DFT results

With DFT-r2SCAN, we obtain for orthorhombic ZnGa2GeN4 [Pmn21, no. 31] (temperature: 300) a lattice thermal conductivity along c at 300 K by the Boltzmann equation in r2SCAN of 94.64 W/(m K).

With DFT-r2SCAN, we obtain for orthorhombic ThRu2P2 [Pnma, no. 62] (temperature: 300) a lattice thermal conductivity along c at 300 K by the Boltzmann equation in r2SCAN of 7.29 W/(m K).

Calculations on monoclinic ZnSi2PN5 [Cm, no. 8] (temperature: 300, grain: 20) with DFT-r2SCAN yield a lattice thermal conductivity along c at 300 K by the Boltzmann equation in r2SCAN of 40.26 W/(m K).

Calculations on orthorhombic MgSe2 [Pnnm, no. 58] (temperature: 300) with DFT-r2SCAN yield a lattice thermal conductivity along c at 300 K by the Boltzmann equation in r2SCAN of 8.88 W/(m K).

With DFT-r2SCAN, we obtain for tetragonal vanadium oxytrifluoride [I41/a, no. 88] (temperature: 300) a lattice thermal conductivity along c at 300 K by the Boltzmann equation in r2SCAN of 0.51 W/(m K).

With r2SCAN+rVV10, we obtain for ZnSnN2 [P-4m2] (temperature: 300) a lattice thermal conductivity along c at 300 K by the Boltzmann equation in r2SCAN of 57.49 W/(m K) and a rise in the lattice thermal conductivity in r2SCAN with dispersion forces at 300 K with one isotope of each element of 21.0 %.

Calculations on Be2SiO4 [I-42d] (temperature: 300) with DFT-r2SCAN yield a lattice thermal conductivity along c at 300 K by the Boltzmann equation in r2SCAN of 84.36 W/(m K) and a ratio of the lattice thermal conductivity to the linear expansion at 300 K in r2SCAN of 22.33 MW/m.

Calculations on rhombohedral Zn2Sn3Te5 [R3m, no. 160] (temperature: 300) with r2SCAN+rVV10 yield a lattice thermal conductivity along c at 300 K by the Boltzmann equation in r2SCAN of 0.90 W/(m K).

Calculations on monoclinic CsZnInTe3 [C2/c, no. 15] (temperature: 300) with DFT-r2SCAN yield a lattice thermal conductivity along c at 300 K by the Boltzmann equation in r2SCAN of 0.20 W/(m K).

Calculations on monoclinic AgAl2Si2As5 [P21, no. 4] (temperature: 300, grain: 50) with DFT-r2SCAN yield a lattice thermal conductivity along c at 300 K by the Boltzmann equation in r2SCAN of 7.71 W/(m K) and a share of the lattice thermal conductivity in r2SCAN at 300 K that is left in grains of 50 nm of 28 %.

With DFT-r2SCAN, we obtain for wurtzite BeSe [P63mc] (temperature: 300) a lattice thermal conductivity along c at 300 K by the Boltzmann equation in r2SCAN of 80.42 W/(m K).

Calculations on rhombohedral BiSb3Te6 [R-3m, no. 166] (temperature: 300) with r2SCAN+rVV10 yield a lattice thermal conductivity along c at 300 K by the Boltzmann equation in r2SCAN of 0.62 W/(m K). In experiments on BiSb3Te6 (R-3m), the thermal conductivity is 1.4 W/(m K) (single crystal, 3.5e+19 carriers per cm³, in the basal plane, 300 K, p-type).

With r2SCAN+rVV10, we obtain for trigonal GaGeAs [P3m1, no. 156] (temperature: 300) a lattice thermal conductivity along c at 300 K by the Boltzmann equation in r2SCAN of 37.85 W/(m K).

With r2SCAN+rVV10, we obtain for rhombohedral Cs6BeBi2Te [R-3m, no. 166] (temperature: 300) a lattice thermal conductivity along c at 300 K by the Boltzmann equation in r2SCAN of 0.43 W/(m K).

With DFT-r2SCAN, we obtain for cubic GaAl3N4 [P-43m, no. 215] (temperature: 300) a lattice thermal conductivity along c at 300 K by the Boltzmann equation in r2SCAN of 123.26 W/(m K).

With DFT-r2SCAN, we obtain for BeGeS2Cl2 [I-42d] (temperature: 300) a lattice thermal conductivity along c at 300 K by the Boltzmann equation in r2SCAN of 1.29 W/(m K).

Calculations on monoclinic Ca2Tm3As3TeS [Cm, no. 8] (temperature: 300) with DFT-r2SCAN yield a lattice thermal conductivity along c at 300 K by the Boltzmann equation in r2SCAN of 3.89 W/(m K).

With DFT-r2SCAN, we obtain for orthorhombic IrPS [Pca21, no. 29] (temperature: 300) a lattice thermal conductivity along c at 300 K by the Boltzmann equation in r2SCAN of 53.52 W/(m K).

With DFT-r2SCAN, we obtain for tetragonal Ta2SiO6 [P42/mnm, no. 136] (temperature: 300, grain: 20) a lattice thermal conductivity along c at 300 K by the Boltzmann equation in r2SCAN of 29.06 W/(m K).

With DFT-r2SCAN, we obtain for HfSnO4 [Cmmm] (temperature: 300) a lattice thermal conductivity along c at 300 K by the Boltzmann equation in r2SCAN of 46.50 W/(m K).

With DFT-r2SCAN, we obtain for orthorhombic ZnPt2O5 [Pmn21, no. 31] (temperature: 300) a lattice thermal conductivity along c at 300 K by the Boltzmann equation in r2SCAN of 18.43 W/(m K).

Calculations on ZnTiN2 [P-4m2] (temperature: 300, grain: 20) with DFT-r2SCAN yield a lattice thermal conductivity along c at 300 K by the Boltzmann equation in r2SCAN of 29.33 W/(m K).

With DFT-r2SCAN, we obtain for cubic Zn3BeSe4 [P-43m, no. 215] (temperature: 300) a lattice thermal conductivity along c at 300 K by the Boltzmann equation in r2SCAN of 15.83 W/(m K) and a rise in the lattice thermal conductivity in r2SCAN at 300 K with one isotope of each element of 7.9 %.

With DFT-r2SCAN, we obtain for monoclinic molybdenum trioxide [Pc, no. 7] (temperature: 300) a lattice thermal conductivity along c at 300 K by the Boltzmann equation in r2SCAN of 3.55 W/(m K).